DFT results

When polar orthorhombic Hf0.5Zr0.5O2 (space group 29) with cation-site Sc at 6.25% and compensating O vacancies on 1.56% of the O sublattice ((111) film at -1% biaxial strain, one quasi-random Hf15Zr15Sc2O63 cell, single domain, axis 1 the long one and 3 along the polarization as counted from fluorite) is calculated with r2SCAN+rVV10, the clamped-ion piezoelectric constant e33 is 0.61 C/m², the internal-strain part of the piezoelectric constant e33 is -2.02 C/m² and the clamped-ion elastic constant C33 is 445 GPa. We ran r2SCAN+rVV10 on polar orthorhombic (Pca21) ZrO2 with Be on 3.12% of the cation sites and compensating vacancies on 1.56% of the O sites ((001) film at +2% biaxial strain, one quasi-random Zr31BeO63 cell, single domain, axis 1 the long one and 3 along the polarization as counted from fluorite) and found that its clamped-ion piezoelectric constant e33 is 0.57 C/m², its internal-strain part of the piezoelectric constant e33 is -3.91 C/m² and its clamped-ion elastic constant C33 is 403 GPa. When Ca-Hf co-doped wurtzite AlN with 8.33% Ca and 8.33% Hf on the cation sites ((0001) film at -3% biaxial strain, one quasi-random Al40Ca4Hf4N48 cell, single domain) is calculated with r2SCAN+rVV10, the clamped-ion piezoelectric constant e33 is -0.62 C/m², the internal-strain part of the piezoelectric constant e33 is 1.67 C/m² and the clamped-ion elastic constant C33 is 472 GPa. We ran r2SCAN+rVV10 on wurtzite AlN with Zn on 16.7% of the cation sites and Ti on 16.7% of the cation sites ((0001) film at +2% biaxial strain, one quasi-random Al32Zn8Ti8N48 cell, single domain) and found that its clamped-ion piezoelectric constant e33 is -0.59 C/m², its internal-strain part of the piezoelectric constant e33 is 2.82 C/m² and its clamped-ion elastic constant C33 is 388 GPa. When polar orthorhombic ZrO2 with Ti substituting for 6.25% of the cations ((001) film at -3% biaxial strain, one quasi-random Zr30Ti2O64 cell, single domain, axis 1 the long one and 3 along the polarization as counted from fluorite) is calculated with r2SCAN+rVV10 (remark: functionals disagree widely), the clamped-ion piezoelectric constant e33 is 0.71 C/m² and the internal-strain part of the piezoelectric constant e33 is -1.24 C/m². We ran r2SCAN+rVV10 on polar orthorhombic Hf0.5Zr0.5O2 with Si substituting for 3.12% of the cations (stress-free, one quasi-random Zr16Hf15SiO64 cell, single domain, axis 1 the long one and 3 along the polarization as counted from fluorite) and found that its clamped-ion piezoelectric constant e33 is 0.59 C/m², its internal-strain part of the piezoelectric constant e33 is -1.90 C/m² and its clamped-ion elastic constant C33 is 434 GPa. We ran r2SCAN+rVV10 on Mg-Hf co-doped wurtzite Al0.67Sc0.33N with 8.33% Mg and 8.33% Hf on the cation sites (stress-free, one quasi-random Al24Sc16Hf4Mg4N48 cell, single domain) and found that its clamped-ion piezoelectric constant e33 is -0.41 C/m², its internal-strain part of the piezoelectric constant e33 is 3.86 C/m² and its clamped-ion elastic constant C33 is 332 GPa. We ran r2SCAN+rVV10 on substoichiometric polar Pca2_1 Hf0.5Zr0.5O2 with uncompensated oxygen vacancies occupying 3.12% of the O sublattice ((001) film at 0% biaxial strain, one quasi-random Hf16Zr16O62 cell, single domain, axis 1 the long one and 3 along the polarization as counted from fluorite) and found that its clamped-ion piezoelectric constant e33 is 0.65 C/m², its internal-strain part of the piezoelectric constant e33 is -2.49 C/m² and its clamped-ion elastic constant C33 is 420 GPa.